Simulation summary

When a (111)-oriented Ti₃In surface (Pm3̄m) (slab thickness = 4.7 Å) is calculated with vdW-DF3-opt2, the mean density of states in a window of roughly ±0.2 eV centred on E_F is 2.115 states/eV per atom. We ran SCAN+rVV10 on La₃Bi₂S (P3̄m1) and found that its mean density of states in a window of roughly ±0.2 eV centred on E_F is 0.378 states/eV per atom. We ran r2SCAN+D4 on a (101̄0)-oriented MgLa₃Al₂ surface (P3̄m1) (slab thickness = 9.3 Å) and found that its mean density of states in a window of roughly ±0.2 eV centred on E_F is 0.785 states/eV per atom. We ran DFT (PBEsol) on the (001) surface of HfCoAl2 (Cmcm) (16.5 Å film) and found that its mean density of states in a window of roughly ±0.2 eV centred on E_F is 0.452 states/eV per atom. We ran hybrid DFT (HSE06) on a (001)-oriented ZrTa₄C₅ surface (I4/mmm) (slab thickness = 11.2 Å) and found that its mean density of states in a window of roughly ±0.2 eV centred on E_F is 0.406 states/eV per atom. We ran DFT (PBEsol) on the (11-20) surface of LiYbPb (P-6m2) (4.8 Å film) and found that its mean density of states in a window of roughly ±0.2 eV centred on E_F is 3.088 states/eV per atom. When a (100)-oriented Ru₄NiSi₅ surface (C2/m) (slab thickness = 11.7 Å) is calculated with DFT (PBEsol), the mean density of states in a window of roughly ±0.2 eV centred on E_F is 0.468 states/eV per atom. We ran DFT (r2SCAN) on the (100) surface of InGa3 (I4/mmm) (8.1 Å film) (remark: doubtful) and found that its mean density of states in a window of roughly ±0.2 eV centred on E_F is 0.326 states/eV per atom. When the (100) surface of RuCo2Cu (I-4m2) (5.3 Å film) is calculated with rMS-RPBEl, the mean density of states in a window of roughly ±0.2 eV centred on E_F is 0.776 states/eV per atom, the degree of spin polarisation around E_F is -28.09 % and the largest single-site spin moment (m_max) is 2.077 μ_B. We ran r2SCAN+SOC on PbCdSnTe₃ (Imm2) and found that its mean density of states in a window of roughly ±0.2 eV centred on E_F is 0.107 states/eV per atom. We ran DFT-LDA on a (110)-oriented Mg₃Zn₂Sn surface (P4/mmm) (slab thickness = 9.4 Å) and found that its mean density of states in a window of roughly ±0.2 eV centred on E_F is 0.385 states/eV per atom. We ran DFT (PBEsol) on the (100) surface of Pd6ZnSi (I4/mmm) (8.1 Å film) and found that its mean density of states in a window of roughly ±0.2 eV centred on E_F is 0.590 states/eV per atom. When the (11-20) surface of FeCo2 (P-3m1) (7.9 Å film) is calculated with DFT-LDA, the mean density of states in a window of roughly ±0.2 eV centred on E_F is 1.264 states/eV per atom, the degree of spin polarisation around E_F is -70.13 % and the largest single-site spin moment (m_max) is 2.711 μ_B. We ran r2SCAN+SOC on Au₆CuAl₂ (Fmmm) and found that its mean density of states in a window of roughly ±0.2 eV centred on E_F is 0.272 states/eV per atom. We ran optB88-vdW on a (101)-oriented NbRu₃Ge₂ surface (P4/mmm) (slab thickness = 5.7 Å) and found that its mean density of states in a window of roughly ±0.2 eV centred on E_F is 0.764 states/eV per atom. We ran HISS on TiNb₂Mo₆ (P1̄) and found that its mean density of states in a window of roughly ±0.2 eV centred on E_F is 0.472 states/eV per atom. When a (110)-oriented BaSrAl₂ surface (Cmcm) (slab thickness = 8.8 Å) is calculated with DFT-LDA, the mean density of states in a window of roughly ±0.2 eV centred on E_F is 1.065 states/eV per atom. We ran DFT (PBEsol) on a (001)-oriented film of Pd₂Au₄In₃ (thickness ≈ 8 Å, indices referred to the ordered cell) and found that its mean density of states in a window of roughly ±0.2 eV centred on E_F is 0.351 states/eV per atom. When a (112̄0)-oriented Ag₃Al surface (R3̄m) (slab thickness = 4.3 Å) is calculated with DFT (PBEsol), the mean density of states in a window of roughly ±0.2 eV centred on E_F is 0.453 states/eV per atom. We ran r2SCAN+D3(BJ)-ATM on ZrIr₂In (I4/mmm) and found that its mean density of states in a window of roughly ±0.2 eV centred on E_F is 0.233 states/eV per atom and its mean Fermi speed is 8.615 10⁵ m/s. We ran r2SCAN+SOC on a (0001)-oriented V₂WMo₂ surface (R3̄m) (slab thickness = 17.7 Å) and found that its mean density of states in a window of roughly ±0.2 eV centred on E_F is 0.714 states/eV per atom. When a (110)-oriented Ni₅Ge surface (Cmme) (slab thickness = 4.0 Å) is calculated with AM05, the mean density of states in a window of roughly ±0.2 eV centred on E_F is 1.674 states/eV per atom, the degree of spin polarisation around E_F is -59.14 % and the largest single-site spin moment (m_max) is 0.460 μ_B. When a (110)-oriented Mn₂FeGa surface (Fm3̄m) (slab thickness = 8.2 Å) is calculated with rVV10, the mean density of states in a window of roughly ±0.2 eV centred on E_F is 1.446 states/eV per atom, the degree of spin polarisation around E_F is 19.26 % and the largest single-site spin moment (m_max) is 2.977 μ_B. When a (110)-oriented LaYAgCu surface (F4̄3m) (slab thickness = 10.2 Å) is calculated with DFT (PBEsol), the mean density of states in a window of roughly ±0.2 eV centred on E_F is 0.961 states/eV per atom. When the (100) surface of WRhNi6 (I4/mmm) (3.6 Å film) is calculated with r2SCAN+SOC, the mean density of states in a window of roughly ±0.2 eV centred on E_F is 1.162 states/eV per atom, the largest single-site spin moment (m_max) is 0.713 μ_B and the maximum absolute local orbital moment is 0.063 μ_B. When a (001)-oriented film of ScTi₃ (t_film ≈ 9 Å, surface ∥ parent {0001}_hex, Sn replacing the outermost Sc) is calculated with DFT (r2SCAN), the mean density of states in a window of roughly ±0.2 eV centred on E_F is 0.824 states/eV per atom, the degree of spin polarisation around E_F is -22.36 % and the largest single-site spin moment (m_max) is 0.849 μ_B. When a (100)-oriented W₂B₃ surface (Imm2) (slab thickness = 12.1 Å) is calculated with r2SCAN+SOC, the mean density of states in a window of roughly ±0.2 eV centred on E_F is 0.244 states/eV per atom. When a (100)-oriented Ti₃PdAl₂ surface (Cmmm) (slab thickness = 9.5 Å) is calculated with hybrid DFT (HSE06), the mean density of states in a window of roughly ±0.2 eV centred on E_F is 0.801 states/eV per atom. When MgZrAl (P6̄2m) is calculated with WC, the mean density of states in a window of roughly ±0.2 eV centred on E_F is 0.544 states/eV per atom. We ran DFT (r2SCAN) on a (110)-oriented NbMo₂ surface (I4/mmm) (slab thickness = 9.0 Å) (remark: doubtful) and found that its mean density of states in a window of roughly ±0.2 eV centred on E_F is 0.778 states/eV per atom. When a (110)-oriented MnFeAl₂ surface (Fm3̄m) (slab thickness = 8.2 Å) is calculated with DFT-LDA, the mean density of states in a window of roughly ±0.2 eV centred on E_F is 0.768 states/eV per atom, the degree of spin polarisation around E_F is -45.36 % and the largest single-site spin moment (m_max) is 2.603 μ_B. When a (110)-oriented GaGe₂Bi surface (I4̄2d) (slab thickness = 6.4 Å) is calculated with r2SCAN+SOC (remark: doubtful), the mean density of states in a window of roughly ±0.2 eV centred on E_F is 0.393 states/eV per atom.